Crystal, Case, Method, Remark, Total energy with respect to the polar structure [meV per 4-atom cell]
"an SnS-type monolayer of PbSnSSe (Sn and Se above, Pb and S below)", "in a form with no polar shift, on its own relaxed lattice", r2SCAN+rVV10, not checked against measurements, 2.95
"an SnS-type monolayer of SiGeSe2 (Si and Se above, Ge and Se below)", "in a form that is relaxed from a start with the two planes slid opposite ways, and the metals close together between the chalcogens, on the polar form's lattice", DFT (r2SCAN), "not checked against measurements; the gap closes away from the polar form, so it's sensitive to the k-mesh", -245.11
monolayer SiS (SnS type), "with no polar displacement, on its own relaxed lattice", r2SCAN+rVV10, "not checked against measurements; the gap closes away from the polar form, so it's sensitive to the k-mesh; the gap closes, so it's sensitive to the k-mesh", 538.53
SnSiSSe monolayer of the SnS structure type whose top side carries Si and Se and whose bottom side carries Sn and S, "lowest structure found in 2×2 supercell search, polar lattice, SG P1", r2SCAN+rVV10, "not checked against measurements; the gap closes away from the polar form, so it's sensitive to the k-mesh; only roughly relaxed, and may have returned to the polar or another known form", -100.00